ZrSiC2 (P63mc)
functional: GGA-PBEsol
volume per atom: 13.2 Å³ per atom

Ba2MoWO6 (Fm-3m)
functional: GGA-PBEsol
remark: doubtful
formation energy per atom: -2.55 eV/atom

monoclinic MgV5O12 (C2), +2% uniaxial strain along [100], other dimensions held
functional: HSE06
net spin moment: 0.17 μB per atom

orthorhombic Zn4SeSTe2 (Aem2)
functional: GGA-PBEsol
Voigt–Reuss–Hill shear modulus: 27.39 GPa
polycrystalline Young's modulus (Hill): 71.31 GPa
VRH Poisson's ratio: 0.302
aggregate compressional wave velocity VP: 4.226 km s⁻¹
transverse acoustic velocity vT in polycrystalline form: 2.252 km s⁻¹

tetragonal InTiTe2 (P4/mmm)
functional: SevenNet-0 (machine-learned potential)
Voigt–Reuss–Hill shear modulus: 14.81 GPa
polycrystalline Young's modulus (Hill): 40.55 GPa
elastic constant C11: 68.63 GPa
elastic constant C12: 64.68 GPa
elastic constant C13: 20.34 GPa
elastic constant C33: 115.3 GPa

trigonal PbBiTe3 (P-31m)
functional: rev-vdW-DF2
volume per atom: 36.4 Å³ per atom

rhombohedral ordered Mg0.8Zn0.2S (R3m)
functional: GGA-PBEsol
lowest ω_opt(Γ) (< 0 if imaginary): 46.41 cm^-1
mean high-frequency relative permittivity: 4.481
orientationally averaged refractive index in the long-wavelength limit: 2.117
birefringence Δn (ne − no): -0.030

rhombohedral WPtNi2Al4 (R3m), +2.25% uniaxial strain along [11-20], other dimensions held
functional: EAM (force field)
elastic strain energy: 1.832 meV/atom
σ (uniaxial, tension positive): 1.830 GPa

monoclinic Ti2HfS4Se2 (Cm), at 4 GPa
functional: rev-vdW-DF2
volume per atom: 19.1 Å³ per atom

monoclinic ordered ScSi1.25Ge0.75 (Cm)
functional: GGA-PBEsol
volume per atom: 16.8 Å³ per atom

LiZrIrSn (P-43m)
functional: SCAN
remark: doubtful: it includes the strain energy of another functional's geometry
relative energy vs. F-43m ordering: 364.8 meV/atom

orthorhombic Hf2FeSi (Pmmn)
functional: HSE06
net spin moment: 0.48 μB per atom

orthorhombic RuCu2Al4 (Cmmm)
functional: GGA-PBEsol
compression modulus: 140 GPa

trigonal Hf2Pt2Se7Te (P3m1)
functional: rev-vdW-DF2
volume per atom: 23.7 Å³ per atom

CsHgN3O6 (R3)
functional: TASK
remark: doubtful
directionally averaged hole effective mass (harmonic mean): 1.349 m_0

C5N4 (R3c)
functional: GLLB-SC
remark: doubtful
average electron effective mass: 4.65 m_0